Simulation summary

Compound  Space group  Theory  Volume [Å³ per atom]
HfTaSeS3  No. 6  r²SCAN+rVV10  21.5